Calculated properties

formula  space group  method  result
MnTi(SO4)3  R3c, rhombohedral  r2SCAN+U  bulk elastic modulus 57 GPa
Y3Te2S2  C2/m, monoclinic  r2SCAN+rVV10  nearest-neighbour bond length d(Y–S) 2.78 angstrom; nearest-neighbour bond length d(Y–Te) 2.99 angstrom
CrTi5(PO4)6  P1, triclinic  r2SCAN+U shifted to the HSE06 gap  refractive index (589 nm, 36° from c) 0.17; refractive index at 589 nm in a direction 58° from the a axis 1.79; real part of the refractive index at 589 nm with the electric field 54° off the b axis 1.80
La2Rh3SnGe4  P-4m2  DFT (r2SCAN)  product of resistivity and electron mean free path along the least favourable axis 75.4 ×10⁻¹⁶ Ω m²